{"formula": "Cr₃HfN₄", "sg": "Pm-3m, #221", "xc": "DFT (r2SCAN)", "remark": "not the ground state", "DOS near EF (about ±0.2 eV) [states/eV per atom]": 0.195, "spin polarization near EF [%]": 3.88, "maximum local spin moment [μB]": 2.799}
{"formula": "NiPdGe₂", "sg": "Pmn2₁, #31", "case": "under uniaxial strain of -0.5% in the [001] direction", "xc": "DFT-LDA", "DOS near EF (about ±0.2 eV) [states/eV per atom]": 0.327}